DFT results

GaAlNAs [P2221, #17], biaxial ε∥ = +2%, (010) plane by HSE06 => calculated bandgap 0.00 eV
Zr2PdAu [Fm-3m, #225] by r2SCAN => electronic DOS in a window of about ±0.2 eV centered on the Fermi energy 1.125 states/eV per atom, average Fermi velocity 4.113 10⁵ m/s
InAl4PAs4 [R3m, #160] by GFN1-xTB (tight binding) => mean atomic volume 22.5 A^3/atom
TiVC [P4/nmm, #129] by r2SCAN => mass density 5.281 g/cm3, average nearest-neighbor distance ⟨dNN⟩ 2.017 angstrom, unit cell dimension a 3.077 angstrom, unit-cell parameter c 7.362 angstrom, average C-site bond length (6 nearest neighbors) 2.132 angstrom
Ca2ZnO3 [C2/m, #12] by MACE-MPA-0 (machine-learned potential) (remark: without LO-TO splitting) => highest Γ-point phonon frequency 477 1/cm
KBiIn2I5Cl [P1, #1] by r2SCAN => calculated Eg (direct) 2.493 eV
ScSeF [C2/m] by HSE06+D3(BJ) => lowest optical-branch frequency at the BZ center (negative for an imaginary mode) 89.71 1/cm
InBiS2 [P2/c, #13] by PET-OMat-S (machine-learned potential) => mean atomic volume 26.4 A^3/atom
Sr4NiAu [P4/mmm, #123] by HSE06 (remark: without LO-TO splitting) => highest Γ-point phonon frequency 130 1/cm
SrPdP [P-6m2, #187] by HSE06 => electronic DOS in a window of about ±0.2 eV centered on the Fermi energy 0.368 states/eV per atom, average Fermi velocity 7.136 10⁵ m/s
TlNaCdO2 [C2/m, #12] by PBEsol => mean atomic volume 17.8 A^3/atom
scheelite-type CaMoO4 by WC (remark: doubtful: it includes the strain energy of another functional's geometry) => formation energy from the elements -2.60 eV atom⁻¹; vs expt.: formation enthalpy -1541.4 kJ/mol, or -2.6626 eV/atom (single crystal, 298 K)
Al3GaC2O2 [Fmm2, #42], uniaxial strain ε = -1.6% along [010] by HISS => calculated Eg (direct) 2.861 eV, E(ε) − E(0) 2.342 meV atom⁻¹, uniaxial normal stress (compression negative) -4.192 GPa
Li2CdSnBr6 [R3, #146], under biaxial strain of +1.5% in the (10-10) plane, other dimensions fixed by HSE06 => lowest optical-branch frequency at the BZ center (negative for an imaginary mode) 41.04 1/cm
Zr2VC2N [I4/mmm], on the lattice of Zr2TaC2N by PBEsol => calculated bandgap 0.00 eV
In3B4P6As [R3m, #160] by PET-OMat-S (machine-learned potential) => lowest optical-branch frequency at the BZ center (negative for an imaginary mode) 31.39 1/cm